First-principles data

Ti3AuN [Pm-3m] (+2% biaxial strain in the (001) plane) was studied in r2SCAN+D3(BJ)-ATM, where its density of states N(E) averaged over approximately E_F ± 0.2 eV equals 0.595 states/eV per atom, its degree of spin polarisation around E_F equals 45.76 %, its largest on-site spin moment equals 0.306 Bohr magnetons, its strain energy equals 8.148 meV atom⁻¹ and its average in-plane normal stress (+ tensile, − compressive) equals 5.898 GPa.
cubic N2H8AtCl [F-43m] (at a pressure of 3 GPa) was studied in HSE06 hybrid DFT, where its computed direct band gap equals 5.121 eV.
Within PET-MAD-S 1.6 (machine-learned potential), tetragonal BaHgAsH [P4/nmm] (biaxially strained by -1.5% in the (001) plane) is found to have a volume of 23.1 Å³ per atom.
Within DFT (PBEsol), orthorhombic Sr2GaSi [Amm2] is found to have a volume of 28.4 Å³ per atom.
Within OFR2, ScAlN2 [P3m1] (+2% biaxial strain in the (11-20) plane) is found to have a volume of 12.6 Å³ per atom.
Within r2SCAN meta-GGA, Au3Al [P-6m2] is found to have a volume of 17.1 Å³ per atom.
Within HSE06 hybrid DFT, tetragonal Ta2SiP [P4mm] is found to have a formation energy per atom of -0.54 eV/atom.
LaAuGa2 [R-3m] was studied in r2SCAN+SOC, where its formation energy per atom equals -0.74 eV/atom.
Within DFT-LDA, hexagonal BaPd3Au2 [P6/mmm] is found to have a volume of 19.3 Å³ per atom.
B3As2Sb [I-4m2] (+1% biaxial strain in the (001) plane) was studied in GW (G0W0 from PBEsol), where its computed band gap equals 1.28 eV.
orthorhombic Mg3CdO4 [Pmmm] (under uniaxial strain of +0.75% in the [100] direction) was studied in DFT (PBEsol), where its computed band gap equals 1.79 eV.
Within DFT (PBEsol), tetragonal TaHfSi2P2 [P4mm] is found to have a lowest ω_opt(Γ) (< 0 if imaginary) of 99.56 cm^-1.
MgS2 [Pnnm] was studied in GLLB-SC, where its computed direct band gap equals 3.525 eV.
orthorhombic Sn3PbSe2Te2 [Fmm2] was studied in r2SCAN meta-GGA, where its density ρ equals 6.463 g/cc, its ⟨d_NN⟩ equals 2.959 Å, its a-axis length equals 8.767 Å, its lattice parameter b equals 12.48 Å, its c-axis lattice parameter equals 9.172 Å and its mean Pb–neighbor distance (6 nearest neighbors) equals 3.173 Å.
Within optB86b-vdW, C11b Zr2Pd is found to have a formation energy per atom of -0.50 eV/atom.
hexagonal Ta2Nb3C2N3 [P-6m2] (lattice fixed to that of Ta2Mo3C2N3) was studied in vdW-DF-cx, where its density of states N(E) averaged over approximately E_F ± 0.2 eV equals 0.403 states/eV per atom.
Within PBEsol+SOC, monoclinic SrTiF5 [C2/c] (at a pressure of 6 GPa) is found to have a total magnetic moment per atom of 0.14 Bohr magnetons per atom.
Within Hartree-Fock, rhombohedral RbInO2 [R-3m] (under uniaxial strain of -1.5% in the [0001] direction) is found to have a computed direct band gap of 12.03 eV.
Within r2SCAN meta-GGA, monoclinic BaSr2Pb3SeS5 [Cm] is found to have a harmonic mean of the directional hole effective masses of 0.404 m₀, a highest phonon frequency at q = 0 for the cell used in the calculation of 232.3 cm^-1 and a ΔH_mix relative to BaSr2Pb3S6 (C2/m) and BaSr2Pb3Se6 (C2/m) of 4.072 meV atom⁻¹.
hexagonal ZrWN2 [P-6m2] was studied in r2SCAN meta-GGA, where its density of states N(E) averaged over approximately E_F ± 0.2 eV equals 0.379 states/eV per atom and its Fermi velocity averaged over the Fermi surface equals 5.942 10⁵ m/s.
MgHgZn2S4 [R3m] (+2.4% biaxial strain in the (0001) plane) was studied in DD-RSH-CAM, where its computed band gap equals 2.44 eV.
Within optPBE-vdW, rhombohedral Mg2SnGeO6 [R3] is found to have an electron effective mass of 0.31 m₀.
Within HISS, Ti4GeC2P [P-6m2] (on the lattice of Hf4GeC2P) is found to have a computed band gap of 0.00 eV.
Within SevenNet-l3i5 (machine-learned potential), cubic Cu3SbS4 [P-43m] is found to have a shear modulus (VRH average) of 17.27 GPa, an aggregate Young's modulus Y (VRH) of 47.73 GPa, an elastic stiffness c11 of 80.64 GPa, an elastic stiffness c12 of 60.95 GPa, an elastic stiffness c44 of 25.14 GPa and a ν_VRH of 0.382.
orthorhombic Sn3HfO8 [Immm] was studied in HSE06 hybrid DFT, where its computed direct band gap equals 3.551 eV.
Within r2SCAN+SOC, SrPd2SiAs [I4mm] is found to have a density of states N(E) averaged over approximately E_F ± 0.2 eV of 0.438 states/eV per atom.
tetragonal MgCu2SiS4 [I-42m] ((001) biaxial strain, ε_∥ = +2.25%, ε_⊥ = 0) was studied in r2SCAN meta-GGA, where its lowest ω_opt(Γ) (< 0 if imaginary) equals 82.23 cm^-1, its average high-frequency dielectric constant equals 6.006 and its directionally averaged long-wavelength refractive index equals 2.451.
monoclinic Cu2HgSnSTe3 [Cm] (at a pressure of 4.5 GPa) was studied in r2SCAN meta-GGA, where its d_max from Te to its first coordination shell equals 2.770 Å and its ΔV/V equals -6.930 %.
Within AM05, rhombohedral Cd3MnSe4 [R3m] (remark: not the ground state) is found to have a largest on-site spin moment of 4.300 Bohr magnetons.
Li2TlGaTe4 [I-4] (-2% uniaxial strain along [001]) was studied in DFT (PBEsol), where its volume equals 31.2 Å³ per atom.
tetragonal SrCaNi2Si2 [P4mm] was studied in HSE06 hybrid DFT, where its computed band gap equals 0.00 eV.
Ta4TeSe7 [P3m1] was studied in HSE06+D3(BJ), where its density of states N(E) averaged over approximately E_F ± 0.4 eV equals 0.395 states/eV per atom.